Simulation summary

Q: What does r²SCAN+rVV10 give for monoclinic Ba5Sb2 (C2/c)?
A: The occupation n_5p per Ba atom is 6.0, the Ba 5p-band center vs. VBM (occupied states) is -14.53 eV, the occupation n_5s per Sb atom is 1.8, the Sb 5s-band center vs. VBM (occupied states) is -8.85 eV, the occupation n_5p per Sb atom is 4.9 and the Sb 5p-band center vs. VBM (occupied states) is -2.10 eV.

Q: What does r²SCAN+rVV10 give for monoclinic C12H10CrO3S (P2_1)?
A: The occupation n_2p per O atom is 4.5, the O 2p-band center vs. VBM (occupied states) is -5.99 eV, the occupation n_3p per S atom is 4.0 and the S 3p-band center vs. VBM (occupied states) is -2.26 eV.

Task: estimate the DFT-r2SCAN result for Rh2GaAl (P4/mmm).
Answer: occupation n_3p per Al atom 2.0 and Al 3p-band center vs. EF (occupied states) -4.94 eV

Q: What does DFT-r2SCAN give for KCrTeO6 (P312)?
A: The occupation n_5p per Te atom is 1.2, the Te 5p-band center vs. VBM (occupied states) is -5.65 eV, the occupation n_2p per O atom is 4.9 and the O 2p-band center vs. VBM (occupied states) is -2.84 eV.

Q: What does r²SCAN+rVV10 give for orthorhombic Ba3AsBr2 (Immm)?
A: The occupation n_4p per Br atom is 5.7 and the Br 4p-band center vs. EF (occupied states) is -6.25 eV.

Q: What does DFT-r2SCAN give for tetragonal LaAgBiO (P4/nmm)?
A: The occupation n_5d per La atom is 1.3, the La 5d-band center vs. EF (occupied states) is -4.22 eV, the occupation n_4f per La atom is 0.2, the La 4f-band center vs. EF (occupied states) is -3.46 eV, the occupation n_4d per Ag atom is 9.9 and the Ag 4d-band center vs. EF (occupied states) is -4.55 eV.

Task: estimate the r²SCAN+U result for tetragonal Sr4Mn3O10 (I4/mmm).
Answer: occupation n_3d per Mn atom 4.8, Mn 3d-band center vs. VBM (occupied states) -4.30 eV, occupation n_2p per O atom 5.1 and O 2p-band center vs. VBM (occupied states) -2.38 eV

Task: estimate the DFT-r2SCAN result for orthorhombic W3MnB3 (Cmcm).
Answer: occupation n_5d per W atom 4.9, W 5d-band center vs. EF (occupied states) -4.01 eV, occupation n_3d per Mn atom 5.8, Mn 3d-band center vs. EF (occupied states) -2.63 eV, occupation n_2p per B atom 2.6 and B 2p-band center vs. EF (occupied states) -5.46 eV

Task: estimate the DFT-r2SCAN result for Zr3PdSb7 (Pnma).
Answer: occupation n_4d per Zr atom 3.2, Zr 4d-band center vs. EF (occupied states) -2.30 eV, occupation n_4d per Pd atom 9.3, Pd 4d-band center vs. EF (occupied states) -3.81 eV, occupation n_5s per Sb atom 1.6 and Sb 5s-band center vs. EF (occupied states) -9.53 eV

Task: estimate the DFT-r2SCAN result for tetragonal Mg2MnPd9 (P4/mmm).
Answer: occupation n_3d per Mn atom 5.4, Mn 3d-band center vs. EF (occupied states) -2.98 eV, occupation n_4d per Pd atom 9.4 and Pd 4d-band center vs. EF (occupied states) -2.61 eV

Q: What does DFT-r2SCAN give for Ni12CuGa3 (P4/mmm)?
A: The occupation n_4p per Ga atom is 2.5 and the Ga 4p-band center vs. EF (occupied states) is -4.38 eV.

Task: estimate the DFT-r2SCAN result for rhombohedral SrCa2Cu9 (R-3m).
Answer: occupation n_3d per Cu atom 9.8 and Cu 3d-band center vs. EF (occupied states) -3.05 eV

Task: estimate the DFT-r2SCAN result for tetragonal Sr2NiPdN (P4/mmm).
Answer: occupation n_3d per Ni atom 8.7, Ni 3d-band center vs. EF (occupied states) -2.22 eV, occupation n_4d per Pd atom 9.7, Pd 4d-band center vs. EF (occupied states) -2.24 eV, occupation n_2p per N atom 4.5 and N 2p-band center vs. EF (occupied states) -3.96 eV

Q: What does r²SCAN+rVV10 give for triclinic C17H14CuN3S (P-1)?
A: The occupation n_2p per C atom is 2.7, the C 2p-band center vs. VBM (occupied states) is -5.82 eV, the occupation n_3p per S atom is 4.3 and the S 3p-band center vs. VBM (occupied states) is -3.90 eV.

Q: What does DFT-r2SCAN give for triclinic MnNi4Zn7 (P-1)?
A: The occupation n_3d per Mn atom is 5.8, the Mn 3d-band center vs. EF (occupied states) is -3.04 eV, the occupation n_3d per Ni atom is 9.1, the Ni 3d-band center vs. EF (occupied states) is -1.65 eV, the occupation n_3d per Zn atom is 10 and the Zn 3d-band center vs. EF (occupied states) is -7.66 eV.

Task: estimate the DFT-r2SCAN result for hexagonal MnNi3Ge2 (P6_3/mmc).
Answer: occupation n_3d per Mn atom 5.6, Mn 3d-band center vs. EF (occupied states) -3.33 eV, occupation n_3d per Ni atom 8.9, Ni 3d-band center vs. EF (occupied states) -2.41 eV, occupation n_4s per Ge atom 1.5 and Ge 4s-band center vs. EF (occupied states) -9.90 eV